Calculated properties

* OH-terminated α-cristobalite SiO₂(101) with 4.9 OH nm⁻² as single silanols, reaction O-InMe2* + glycol → O-InMe(OCH2CH2OH)* + CH4 (co-reactant's ligand exchange; following O-H* + InMe3 → O-InMe2* + CH4; the grafted In is bonded to one O and one OH of the surface), in-plane supercell area of 1.63 nm²: HSE06-D3(BJ)//r²SCAN+rVV10 (remark: r2SCAN+rVV10 missed its lab check on barriers) barrier height ΔE‡ referenced to the adsorbed reactant state 1.23 eV, transition-state energy relative to the separated reactants 0.09 eV, reverse barrier from the adsorbed products 1.19 eV